{"compound": "ZrO2 in the tetragonal P42/nmc structure with Na replacing 6.25% of the cations, charge-balanced by vacancies on 4.69% of the O sites", "system": "0 GPa, Zr30Na2O61 quasirandom supercell, single configuration", "method": "DFT-LDA", "remark": "not checked against measurements", "minimum pseudocubic lattice parameter [Å]": 5.043, "pseudocubic lattice parameter bpc, with apc ≤ bpc ≤ cpc [Å]": 5.045, "pseudocubic long-axis length [Å]": 5.079}
{"compound": "ZrF4 (β polymorph), (100) surface", "system": "ligand transfer F* + B(CH3)3 → CH3* + BF(CH3)2, which hands CH3 to a top Zr atom (originally bonded to 6 F), A = 1.54 nm² per surface cell", "method": "transition-state theory on RPBE//r²SCAN+rVV10", "remark": "r2SCAN+rVV10 missed its lab check on barriers; a lower path may exist", "lg(r/s⁻¹) per free surface site at 150 °C, starting from the gas at a pressure of 1 Torr": -18.0, "lg(r/s⁻¹) per free surface site at 250 °C, starting from the gas at a pressure of 1 Torr": -14.7, "lg(r/s⁻¹) per free surface site at 350 °C, starting from the gas at a pressure of 1 Torr": -12.4}